With r2SCAN, we obtain for N on the O site (site 2 of 8) in Ta2NbSbO10 [Cm] (5% N) a theoretical widest gap near the Fermi level of 1.400 eV and a theoretical gap between filled and empty levels of 1.400 eV.
Calculations on Mo on the W site in ditungsten carbide (W2C) [Pbcn] (1 in 16) with LDA (remark: doubtful: it includes the strain energy of another functional's geometry) yield a substitution energy of -0.20 eV.
Calculations on the (11-20) facet of Sc4PtNi2Au [R-3m] (11.4 Å film) with r2SCAN yield a work function of 3.54 eV.
With EV93, we obtain for ordered Sn0.1875Si0.3125Ge0.5 [R3m] a density of states within about 0.4 eV of the Fermi level of 0.043 states/eV per atom.